Compound, Space group, System, Functional, Remark, Result, experimental value
CaLi2OTe, P4/mmm, -, BLYP, -, calculated band gap 2.2 eV, -
AgLiMgSe4Ti, I-4, -, hybrid DFT (HSE06), -, atomic volume 25 Å³/atom, -
AlAsGaN, P-4m2, -, hybrid DFT (HSE06), -, ΔHf -0.4 eV/atom, -
In3AlAs4, R3m, +0.8% uniaxial strain along [11-20], PET-OMat-S+D3(BJ) (machine-learned potential), -, atomic volume 27 Å³/atom, -
CaCdOS, P6_3mc, -, AM05, -, hole eff. mass (directional harmonic avg.) 0.515 m_0, -
CsKLiTe4V, I-4, -, DFT (LDA), -, hole eff. mass (directional harmonic avg.) 1.167 m_0, -
Cd2SSe4TeZn4, P1, -, DFT (r2SCAN), -, atomic volume 25 Å³/atom, -
Cu3Ni3Sn2, Fmmm, +3% biaxial strain in the (100) plane, DFT-PBEsol, -, atomic volume 13 Å³/atom, -
C2PSTa4, P-6m2, -, HSEsol, -, "near-Fermi-level density of states (DOS, window half-width ≈ 0.2 eV) 0.280 states/eV per atom", -
CsFH2KNa, I4mm, -, SevenNet-0 (machine-learned potential), -, atomic volume 24 Å³/atom, -
HfTeF2, R3m, -, TPSS, -, ΔHf -2.4 eV/atom, -
KLiO, Cmce, -, DFT-PBEsol, -, calculated band gap 2.6 eV, -
Br3ClSn, Cc, on the lattice of PtClBr3, r2SCAN+D3(BJ), -, frequency of the lowest Γ-point optical mode (negative values denote imaginary frequencies) 53.30 cm^-1, -
AuMn, P4/mmm, -, hybrid DFT (HSE06), -, calculated band gap 0.0 eV, "AuMn (phase not stated): band gap 0 eV (metallic, no gap)"
Al3Mn2Ru, P4/mmm, -, DFT (r2SCAN), doubtful, B0 132 GPa, -
BaN2Zr, P4/nmm, -, DFT (r2SCAN), -, B0 108 GPa, -
CN2NbTa2, Pm, +4.5% shear strain between [100] and [010], TM, -, "near-Fermi-level density of states (DOS, window half-width ≈ 0.2 eV) 0.227 states/eV per atom", -
Ge2Ta, I4/mcm, -, hybrid DFT (HSE06), -, calculated band gap 0.0 eV, "Ge2Ta (phase not stated): band gap 0 eV (metallic, no gap)"
B2 AlNi, Pm-3m, +6.75% shear strain between [001] and [110], DFT-PBEsol, -, frequency of the lowest Γ-point optical mode (negative values denote imaginary frequencies) 257.9 cm^-1, -
BeSe2TeZn2, P3m1, -, DFT-PBEsol, -, frequency of the lowest Γ-point optical mode (negative values denote imaginary frequencies) 50.63 cm^-1; directionally averaged lattice thermal conductivity κL at 300 K 17.94 W m⁻¹ K⁻¹; phonon thermal conductivity perpendicular to the c-axis at 300 K 19.64 W m⁻¹ K⁻¹; c-axis lattice thermal conductivity at 300 K 14.53 W m⁻¹ K⁻¹; average κL at 300 K (isotopically pure) 19.24 W m⁻¹ K⁻¹, -
CaInP, P3m1, -, DFT-PBEsol, -, second-order elastic constant C13 26.81 GPa; second-order elastic constant C33 62.46 GPa; second-order elastic constant C44 27.17 GPa; VRH Poisson's ratio 0.245; longitudinal wave velocity of the polycrystalline aggregate 4.484 km s⁻¹; transverse acoustic velocity vT in polycrystalline form 2.605 km s⁻¹, -
As3CsMgZn3, Pmm2, -, DFT (r2SCAN), -, atomic volume 24 Å³/atom, -
L11 PtCu, R-3m, +4.5% biaxial strain in the (11-20) plane, hybrid DFT (HSE06), -, atomic volume 15 Å³/atom, -
Nb6TiV, P4/mmm, -, hybrid DFT (HSE06), -, calculated band gap 0.0 eV, -
Ca3PtSr, Pm-3m, -, PET-OMAD-S (machine-learned potential), -, B0 32 GPa, -
Ag3NbS3Se, R3m, -, hybrid DFT (HSE06), -, atomic volume 29 Å³/atom, -
Cu2Al, P21/m, -, PET-OMAD-S (machine-learned potential), -, atomic volume 12 Å³/atom, -
AlGa4P5, I-4, -, DFT (r2SCAN), -, atomic volume 20 Å³/atom, -
Br4K2NaTl, Cmmm, -, HSE06+BSE, -, binding energy Eb of the lowest-energy direct exciton 0.941 eV; photon energy of the first optically allowed exciton resonance 3.708 eV; n_BSE(589 nm) 2.007, -
CdO4Sn2Zn, Pm, -, DFT-PBEsol, doubtful, ε(0) 20, -
Ga4HfPt2Zr, Amm2, at 8 GPa, MACE-MPA-0 (machine-learned potential), without LO-TO splitting, highest-frequency Γ mode without LO–TO splitting 254 cm^-1, -
CdCu2S2Se2Si, C2, -, MACE-MPA-0 (machine-learned potential), -, B0 62 GPa, -